Simulation summary

| compound | symmetry | system | experiment | theory | remark | calculated Eg [eV] |
|---|---|---|---|---|---|---|
| titanium molybdenum carbide TiMoC2 | R-3m | - | - | N12-SX | - | 0.00 |
| strontium titanium oxide SrTiO3 | P2_1/m | (010) facet, thickness t = 5.8 Å | bulk SrTiO3 (perovskite): band gap 3.2 eV (approximate value) | WC | - | 3.66 |
| V2In | I4/mmm | - | - | HSE12s | - | 0.00 |
| K5HBr4 | I4/mmm | (001) facet, thickness t = 16.0 Å | - | DFT (PBEsol) | - | 3.08 |
| ordered GaP0.2As0.4Sb0.4 | I-4m2 | (100) facet, thickness t = 6.2 Å | - | SOGGA | - | 0.00 |
| VTa2NbC4 | R-3m | (11-20) surface, 7.7 Å film | - | HSE12 | - | 0.00 |
| cesium potassium bromide CsK2Br3 | Immm | (010) facet, thickness t = 13.7 Å | - | r2SCAN+D4 | - | 5.01 |
| Zn3Cd3TeS3Se2 | Cm | - | - | hybrid DFT (HSE06) | - | 1.69 |
| Mg2GeO4 | P-3m1 | - | Mg2GeO4 (spinel, Fd-3m): optical gap 5.1 eV (film, spectroscopic ellipsometry) | hybrid DFT (HSE06) | - | 5.45 |
| intermetallic Nb4CoRu3Al2 | C2 | - | - | hybrid DFT (HSE06) | - | 0.00 |
| vanadium iridium carbide V2IrC | P6_3/mmc | (11-20) facet, thickness t = 7.1 Å | - | v2-sregTM | - | 0.00 |
| ordered Cd0.5Zn0.5S | - | (110)-oriented film, t_film ≈ 10 Å, surface ∥ parent {21-30}_hex | - | hybrid DFT (HSE06) | - | 2.80 |
| magnesium platinum silicide Mg2Pt3Si | R-3m | - | - | DFT-LDA | - | 0.00 |
| silver cadmium iodide Ag2CdI4 | I-42m | (101) facet, thickness t = 11.3 Å | - | DFT (r2SCAN) | - | 2.66 |
| cesium neptunium copper sulfide CsNpCuS3 | Cmcm | - | - | hybrid DFT (HSE06) | doubtful | 1.86 |
| Ni4Zn | I4/m | - | - | vdW-DF2 | - | 0.00 |